First-principles data

Q: What does ωB97M-V//ωB97X-D3(BJ) give for the gas-phase dissociation BaS⁺ → Ba⁺ + S (remark: not checked against measurements)?
A: The energy change on dissociation at 0 K is 3.32 eV.

Q: What does r2SCAN-D4//ωB97X-D3(BJ) give for B(AsH3)(g) dissociating to B(g) and AsH3(g) (remark: not checked against measurements)?
A: The bond dissociation energy at 0 K is 0.48 eV.

Q: What does transition-state theory on HSE06-D3(BJ)//r2SCAN+rVV10 give for the reaction O-H* + HfCl4 → O-HfCl3* + HCl at a full inhibitor layer of butanethiol (bound by BuSH + OH* → C4H9S* + H2O; 5.2 per nm²), less one molecule per cell, on amorphous InGaZnO4 with 6.9 OH per nm² (1.16 nm² cell, gas at 10 Pa) (remark: not checked against measurements; from a constrained structure, not a true saddle; one patch of a glass that a learned potential made; the slab has a lower form; the true top may be higher; with estimated vibrations)?
A: The activation energy of the reaction from the adsorbed state, from the local Arrhenius slope at 250 °C is 0.66 eV, the log10(k/s⁻¹) from the adsorbed state at 250 °C is 6.8 and the log10 of the reaction probability per impingement at T = 250 °C is -2.1.

Task: estimate the r2SCAN+rVV10 result for a substrate-free Hf0.5Zr0.5O2 film 6 cation layers thick, cut parallel to the (001) plane of the tetragonal P42/nmc crystal (orientation given in the axes of a 3.6 × 3.6 × 5.2 Å cell, Hf planes alternating with Zr planes, 1 H2O per surface, in-plane cell area 26 Å²) (remark: not checked against measurements; the film left that phase as it relaxed, and what it became depends on the search; sensitive to the arrangement of H).
Answer: cation layer 1 effective coordination number (layers numbered from the higher-vacuum-level side) 6.1, cation layer 2 effective coordination number (layers numbered from the higher-vacuum-level side) 6.6, cation layer 3 effective coordination number (layers numbered from the higher-vacuum-level side) 6.7, cation layer 4 effective coordination number (layers numbered from the higher-vacuum-level side) 6.7, cation layer 5 effective coordination number (layers numbered from the higher-vacuum-level side) 6.6 and cation layer 6 effective coordination number (layers numbered from the higher-vacuum-level side) 6.2

Q: What does r2SCAN meta-GGA give for an O atom (bonded to 4 In; 3.52 Å from the defect) at interstitial H (charge -1; as a hydroxyl; nearest metals In at 2.6 Å, In at 2.7 Å, In at 2.8 Å, In at 2.9 Å and In at 2.9 Å) in amorphous In2O3 (remark: not checked against measurements; a learned potential made the glass; it may ionize in a larger cell; metals trap two of the electrons, and in HSE06 such forms are almost never as stable as charge +1; includes a lasting rearrangement of the glass; without the cell's charged background, about 0.2 eV higher per unit of positive charge; with the core hole its sign may differ)?
A: The initial-state O 1s core-level binding energy shift relative to the O average in the defect-free film is -0.05 eV and the O 1s binding energy shift in the initial-state approximation, relative to the same atom without the defect is -0.58 eV.

Task: estimate the transition-state theory on ωB97M-V//r2SCAN+rVV10 result for GeCl4 adsorbed on amorphous Al2O3 with 7.2 OH per nm² (1.11 nm² cell) (remark: not checked against measurements; includes a surface proton's move; one patch of a glass that a learned potential made; the slab has a lower form).
Answer: Arrhenius desorption activation energy of the intact molecule at 250 °C 0.81 eV, log10 of the first-order rate constant for molecular desorption in s⁻¹ at 150 °C 7.4, log10 of the first-order rate constant for molecular desorption in s⁻¹ at 250 °C 9.3, log10 of the first-order rate constant for molecular desorption in s⁻¹ at 350 °C 10.5 and log10 of the first-order rate constant for molecular desorption in s⁻¹ at 450 °C 11.4

Q: What does HSE06 on r2SCAN geometries give for an additional lithium atom in the amorphous SiO2 matrix (q = +1, cell-to-cell mean) (remark: the same calculation in r2SCAN missed its lab check; a learned potential made the glass)?
A: The migration barrier over 10 Å from the lowest-energy site is 0.61 eV.

Task: estimate the r2SCAN meta-GGA result for Pca2₁ Hf0.5Zr0.5O2 with 12.5% Nd on cation sites, compensated by vacancies on 3.12% of O sites (fully relaxed, single Hf14Zr14Nd4O62 SQS) (remark: not checked against measurements).
Answer: cell parameter a 5.304 Å, unit-cell dimension along the b axis 5.112 Å and lattice parameter c 5.168 Å

Q: What does DD-r2SCAN give for the Ti_Hf–N_O complex in polar orthorhombic HfO2 (Pca21) (energetically preferred configuration in each charge state) (remark: not checked against measurements)?
A: The minimum principal component of the elastic dipole tensor, charge state -1, Fermi level at the valence band maximum (positive for expansion) is -4.3 eV, the elastic dipole tensor, middle principal component, q = -1, E_F at VBM, positive if the defect expands the lattice is -2.9 eV and the elastic dipole tensor, max. principal value (q = -1, E_F at VBM, > 0 for expansion) is 1.7 eV.

Q: What does r2SCAN meta-GGA give for an H atom (neighbours Zn at 1.65 Å (which has 3 O), Zn at 1.66 Å (4 O), Ga at 2.18 Å (3 O); nearest O at 2.54 and 2.58 Å) at an O vacancy holding one H (charge -1; as H on metal; the missing O was bonded to 2 Ga and 1 Zn; nearest metals Ga at 1.6 Å, Ga at 1.7 Å, Zn at 2.1 Å, Zn at 2.6 Å and Zn at 3.5 Å) in amorphous oxide of Ga and Zn in the atomic ratio 1:2 (remark: such values missed their lab check, which had only other elements; a learned potential made the glass; metals trap two of the electrons, and in HSE06 such forms are almost never as stable as charge +1)?
A: The C_Q(²H) is -0.051 MHz and the quadrupolar asymmetry is 0.76.

Task: estimate the r2SCAN ΔSCF on r2SCAN+rVV10 geometries result for a C atom (in C4H4S; bonded to H and C, and to 2 Rh of the surface) of reacted thiophene (rearranged) on clean Rh(111) surface (at a coverage of 1.01/nm²) (remark: its lab check passed, but had no case like this; other products may be lower).
Answer: BE(C 1s) relative to the Fermi edge with single-line experimental calibration 283.49 eV

Q: What does scalar-relativistic r2SCAN give for the Co + Pt system (two neutral atoms in free space) (lowest-lying state found, taken as positive with the positive pole at Pt)?
A: The dipole moment function μ(R) at R = 1.4 Å is 0.17 D, the dipole moment function μ(R) at R = 1.5 Å is -0.39 D, the dipole moment function μ(R) at R = 1.6 Å is -0.96 D, the dipole moment function μ(R) at R = 1.8 Å is -1.75 D and the dipole moment function μ(R) at R = 2 Å is -2.25 D.

Task: estimate the CCSD(T)//ωB97X-D3(BJ) result for the gas-phase dissociation toluene → C7H7 (SMILES Cc1[c]cccc1) + H (remark: not checked against measurements).
Answer: bond dissociation energy at 0 K 4.79 eV

Task: estimate the ωB97M-V//ωB97X-D3(BJ) result for the gas-phase dissociative ionization e⁻ + Ir(C5Me5) → Ir + C5Me5⁺ + 2 e⁻ (remark: not checked against measurements; includes a large, rough spin-orbit shift; a ground state's spin is unsure).
Answer: reaction threshold energy from thermochemistry at 0 K 9.81 eV

Q: What does LAK on r2SCAN geometries give for an H atom (neighbours Ga at 1.62 Å (which has 3 O), Ga at 1.89 Å (4 O); nearest O at 2.50 and 2.69 Å) at an O vacancy holding one H (charge -1; as H on metal; the missing O was bonded to 1 In and 2 Ga; nearest metals Ga at 1.9 Å, Ga at 2.0 Å, In at 2.2 Å, In at 3.1 Å and Ga at 3.2 Å) in amorphous oxide of In and Ga in the atomic ratio 1:1 (remark: such values missed their lab check, which had only other elements; a learned potential made the glass; it may ionize in a larger cell; metals trap two of the electrons, and in HSE06 such forms are almost never as stable as charge +1)?
A: The C_Q(²H) is 0.085 MHz and the quadrupolar asymmetry is 0.11.

Task: estimate the r2SCAN + Landauer transport result for the Si dopant at a symmetric tilt grain boundary in bcc Mo (Σ17, boundary plane (530), rotation axis [001]) (sitting substitutionally on Mo positions, solute excess counted as 1.15 solute atoms per nm²) (remark: this method missed its lab check on pure metals' clean boundaries; the solute changed the boundary's structure; may not be converged).
Answer: solute-induced increase in specific grain boundary resistance 0.007 fΩ m², area-specific resistance 0.868 fΩ m², average electron reflection coefficient 50.9 % and conductance per area from the Landauer formula 0.5872 ×10¹⁵ S/m²

Task: estimate the transition-state theory with Eckart tunneling on PW6B95-D3(BJ)//ωB97X-D3(BJ) result for GeH4 + SiH3N(CH3)2 → GeH3N(CH3)2 + SiH4 (gas-phase ligand exchange) (remark: not checked against measurements).
Answer: common logarithm of the high-pressure limiting rate coefficient in cm³ molecule⁻¹ s⁻¹ at 100 °C -33.8, common logarithm of the high-pressure limiting rate coefficient in cm³ molecule⁻¹ s⁻¹ at 200 °C -29.6, common logarithm of the high-pressure limiting rate coefficient in cm³ molecule⁻¹ s⁻¹ at 300 °C -26.8 and common logarithm of the high-pressure limiting rate coefficient in cm³ molecule⁻¹ s⁻¹ at 400 °C -24.8

Q: What does rev-vdW-DF2 give for H atom adsorbed on Ir(111) at an O precoverage of 5.0 nm⁻² (in-plane cell area 1.61 nm²) (remark: this method missed its lab check on clean surfaces)?
A: The formation energy relative to H2(g) is -0.40 eV.

Task: estimate the r2SCAN+rVV10 result for a C atom (bonded to 3 H and C; C-C 1.52 Å) of intact adsorbed SiMe3(NEt2) on O-precovered Ru(0001) (0.25 ML, hcp sites, 2×2) (at a coverage of 0.99/nm²).
Answer: bond length d(C-H) 1.09 Å and vertical offset Δz from the highest non-H atom of the pre-adsorption surface 3.6 Å

Q: What does CCSD(T)//ωB97X-D3(BJ) give for gas-phase dissociative attachment (e + GaH(OH)2 → OH + GaH(OH)⁻) (remark: not checked against measurements)?
A: The reaction threshold energy from thermochemistry at 0 K is 3.13 eV.

Q: What does rev-vdW-DF2 give for the reaction acac* → CH3C(O)CHC(CH2)O* + H* on Sc/Si-terminated ScSi(010) (axes c < a < b) (acac: acetylacetonate) (remark: the program warned about an electronic state)?
A: The carbon-hydrogen distance in the activated complex (bond being broken) is 1.61 Å, the abs(ν_imag) at the TS, rigid slab is 961 1/cm, the net Bader charge on the adsorbate in the activated complex is -1.90 e and the ZPE(TS) − ZPE(reactant state) is -0.14 eV.

Q: What does DFT-LDA give for a (001) superlattice of rutile TiO2 and SnO2 (7 and 1 cation planes in turn, stress-free, space group Pmna, the ideal rutile cell's axes a ≤ b) (remark: not checked against measurements)?
A: The lattice parameter along the a axis is 4.576 Å, the length of lattice vector b is 4.576 Å, the c is 2.955 Å and the V/Z is 30.93 Å³.

Q: What does CCSD(T)//PBE0-D3(BJ) give for the gas-phase reaction TiCp2(NMe2)2 → TiCp2H(NMe2) + MeN=CH2 (remark: not checked against measurements)?
A: The enthalpy of activation, ΔH‡, at T = 298 K for one step is 198.5 kJ/mol.

Task: estimate the LDA on PBEsol geometries result for structurally amorphous Ru20Al80 (quenched from the melt) (remark: a learned potential made the glass).
Answer: electronic DOS N(ε_F) per atom 0.32 states/(eV atom)